W9Tl2Si16 (P1) (close pair) was studied in LAK, where its theoretical energy gap between occupied and unoccupied states equals 0.000 eV.
Sb substituting for Si (site 2 of 2) in Mg3Y2Si3N8 (Pm) (1 in 6) was studied in DFT (r2SCAN), where its substitution energy equals 5.72 eV.
The (100) surface of Ag5Al3 (C2/m) (9.2 Å film) was studied in TM (remark: doubtful: it includes the strain energy of another functional's geometry), where its specific surface energy equals 1.22 J m⁻².
N substituting for S (site 3 of 3) in Sc8Se3S4 (C2/m) (1 in 8) was studied in hybrid DFT (HSE06), where its N(E) within ~0.4 eV of E_F equals 0.355 states/eV per atom.